Simulation summary

Compound; Symmetry; System; Method; Remark; Result
NiSi2(111) surface; Fm-3m; outer planes as cut: Si/Ni/Si/Si at depths of 0.0/0.8/1.6/3.1 Å; rev-vdW-DF2; "not checked against measurements; in this method the crystal is unstable against its neighbouring phases"; surface energy per unit area 1.21 J m-2
Si-centred dangling bond with O₂Si back-bonds near the interface of SiO2 grown on Si(110); -; 1.4 Å into the amorphous SiO2 from interface 1, total charge 0, reaction: Si• + HCl → Si-Cl + H; HISS; "one path at one site in one model; not checked against measurements"; "barrier for the forward reaction 0.79 eV; ETS − EFS 0.91 eV; reaction energy, ΔE -0.12 eV"
amorphous-phase InGaZnO4; -; "O atom (bonded to 1 In, 1 Ga and 2 Zn; 2.86 Å from the defect) at interstitial H (charge -1; as a hydroxyl; nearest metals Ga at 2.5 Å, In at 2.6 Å, Zn at 2.8 Å, Zn at 2.9 Å and In at 3.1 Å)"; DFT (r2SCAN); "such values missed their lab check; a learned potential made the glass; it may ionize in a larger cell; metals trap two of the electrons, and in HSE06 such forms are almost never as stable as charge +1"; "¹⁷O C_Q -1.56 MHz; electric field gradient asymmetry parameter 0.10"
the fcc Rh(111) / Si-terminated fluorite NiSi2(111) junction; -; listed from the bottom up, matched at 13:7 surface cells, strained by up to 2%, each crystal's close-packed rows turned from the last one's by 5°; LAK + Landauer transport; "the same calculation in r2SCAN missed its lab check on sharp joins of pure metals; an idealized interface"; "area-specific resistance 2.84 fΩ m²; R̄ (incident from bottom Rh) 88.4 %; averaged electron reflection probability from the overlying NiSi2 side 57.4 %; Landauer–Büttiker conductance per unit area 0.2563 ×10¹⁵ S/m²"
zincblende GaN with 4.17% La cation substitution; -; fully relaxed Ga46La2N48 supercell, one special quasi-random structure; DFT (PBEsol); not checked against measurements; energy referenced to the wurtzite polymorph 17.4 meV per formula unit
Cu; Fm-3m; cleavage fracture on a (111) plane decorated with Mn_Cu substitutional defects, Γ_Mn = 4.52 nm⁻² (1 per 4 primitive 2D cells), cell charge q = 0, cleaved between atomic planes spaced by 2.06 Å; DFT (r2SCAN); -; "largest site magnetic moment with the two halves pulled rigidly apart by 2.2 Å 3.95 μB; largest magnetic moment on any atom after complete rigid separation 3.95 μB"
amorphous Sc2O3; -; over 5 cells of 105 atoms; r2SCAN on r2SCAN+rVV10 geometries; a learned potential made the glass; calculated median Γ-point band gap including tail states 4.23 eV
Si–N bond scission by NH4⁺/HF2⁻ in water for the Si(NH2)3-NHSiH3 cluster model of silicon nitride; -; associative mechanism, 3 additional explicit waters, preformed etchant complex at 1 mol/L; ωB97M-V/SMD//B3LYP-D4; this method missed its lab check; "electronic energy of adduct INT3 minus the sum of the electronic energies of the isolated reactants -72.6 kJ/mol; electronic energy of the fourth transition structure (breaking of the Si–N bond) measured from the reactants at infinite separation -58.6 kJ/mol; ΔE_elec of the product complex vs. separated reactants -123.3 kJ/mol"